Calculated properties

We ran DFT-r2SCAN on an C atom replacing Si at the coincident-lattice interface between tetragonal MoSi₂(110) and the (001) face of TiN (substituting on the most open Si site, one solute atom per 1.06 nm², matched at 6:12 surface cells, rotated by 1.7°, TiN strained by 2.7% and -3.8%) (remark: not checked against measurements; an idealized interface, with no sites tried inside the TiN) and found that its energy of the segregated solute minus that of the solute on a substitutional site in bulk MoSi₂ is -1.57 eV.
When Cl substituting for Mo at the coincidence interface of tetragonal MoSi2(110) with two sheets of graphene (one solute atom per 0.71 nm², matched at 4:13 surface cells, rotated by 13.9°, graphene strained by 2.1% and 1.8%) is calculated with RPBE+D4 (remark: not checked against measurements; an idealized interface, with no sites tried inside the graphene; the solute relaxes over 1 Å off that site), the E_seg,min (from a substitutional site in bulk MoSi₂, negative if bound) is -5.08 eV.
We ran DFT-r2SCAN on MoSi₂ (C11b) (211) twin boundary with W on Si sites (substituting for Si 1.2 Å from the boundary plane, one solute atom per 0.85 nm²) (remark: not checked against measurements) and found that its energy of the segregated solute minus that of the solute on a substitutional site in bulk MoSi₂ is -1.58 eV.
When Sb in place of Si at the coincidence heterointerface of tetragonal MoSi₂(110) and pure Ru(0001) (one solute atom per 1.24 nm², matched at 7:19 surface cells, rotated by 4.2°, Ru strained by 1.6% and 1.3%) is calculated with DFT-PBEsol (remark: not checked against measurements; an idealized interface, with no sites tried inside the Ru), the E_seg,min (from a substitutional site in bulk MoSi₂, negative if bound) is -0.46 eV.